DFT results

Within PBE+D3(BJ), 2H-SnS2 (P-3m1) (+1.6% biaxial strain in the (0001) plane, other dimensions held) is found to have a lowest optical phonon at the zone centre (negative if imaginary) of 193.5 cm⁻¹, a mean electronic relative permittivity of 8.092 and a long-wavelength refractive index (mean over directions) of 2.845. Measurements on unstrained SnS2 (CdI2 type, P-3m1) find a refractive index of 2.72 (single crystal, at 2100 nm, in the basal plane, 300 K, reflectivity). Measurements on unstrained SnS2 (P-3m1) find an electronic permittivity of 5.7 (along c, infrared reflectivity).
Within PET-OMat-S (machine-learned potential), Zr4AlN3 (P63/mmc) is found to have a lowest optical phonon at the zone centre (negative if imaginary) of 46.65 cm⁻¹.